DFT-HSE06 run on tetragonal ordered Zn2AsI0.5Br0.5 (space group I-4, No. 82) (remark: doubtful: it includes the strain energy of another functional's geometry) finished: E_mix (ref. Zn2AsBr and Zn2AsI, both I-42d) = 4.674 meV atom⁻¹